Calculated properties

## SnGe [P3m1], (11-20) surface, 8.6 Å film, hydrogen-capped
DFT (PBE) results
electron affinity χ: 3.72 eV

## boron nitride (BN), two-dimensional crystal
r2SCAN meta-GGA results
electron affinity χ: 0.80 eV

## rhombohedral BiSbSeTe<sub>2</sub> [R3m], two-dimensional crystal, 3 layers thick
HSE06@PBE results
remark: doubtful
electron affinity χ: 4.54 eV

## rhombohedral ordered AlP<sub>0.5</sub>As<sub>0.5</sub> (11-20) [R3m], thickness t = 11.8 Å
DFT (PBE) results
electron affinity χ: 4.50 eV